First-principles data

Calculations on the reaction of aqueous OH⁻ with SiH2(NH2)-H (H-rich nitride or polysilazane cluster) that breaks the Si-H bond (3 additional explicit water molecules, 1 M etchant, associative mechanism) with ωB97M-V/SMD//B3LYP-D4 (remark: this method missed its lab check) yield a ΔE(IM3, adduct) relative to separated reactants of -70.5 kJ mol⁻¹, an E_el(TS4, Si–H cleavage) − E_el(separated reactants) of -19.5 kJ mol⁻¹, an electronic energy of the fourth intermediate relative to the separated reactants (with the bond broken and a new group on the center) of -57.0 kJ/mol, an electronic energy of the fifth transition state relative to the separated reactants (Si-N breaks and 2 H transfers) of -43.7 kJ/mol and an electronic energy of the exit-channel complex relative to the separated-reactant asymptote of -115.8 kJ mol⁻¹.
With ωB97M-V/SMD//B3LYP-D4, we obtain for the aqueous cleavage of the Si-O bond of SiF3-OGa(OH)2(H2O) (a cluster model of a silicate of Ga) by acid hydrolysis with H3O⁺ (3 further explicit waters, etchant at 1 mol/L, associative path) (remark: this method missed its lab check; includes the metal's uptake of water; the metal may hold too few waters; forms with a further bridge, which can be much lower, were left out) a ΔE(IM3, adduct) relative to separated reactants of -97.4 kJ mol⁻¹, an electronic energy of the fourth transition state relative to the separated reactants (Si-O breaks and H transfer) of -53.5 kJ/mol and an electronic energy of the exit-channel complex relative to the separated-reactant asymptote of -107.0 kJ mol⁻¹.